First-principles data

Crystal; Symmetry; System; Method; Substitution energy E_sub [eV]
CuCd2GaS4; Cm; Ge substituting for Ga, 1 in 4; SevenNet-l3i5 (machine-learned potential); 1.22